The O atom (of those within 4 Å) whose 1s level changes most at an O vacancy (charge +2) in amorphous InGaZnO4 cooled from the melt at 270 K/ps was studied in HSE06 ΔSCF on r²SCAN geometries (remark: not checked against measurements; a learned potential made the glass; some sites aren't minima in HSE06; some sites include a lasting rearrangement of the glass), where its O 1s ΔBE spread (1σ over 32 sites) equals 0.59 eV.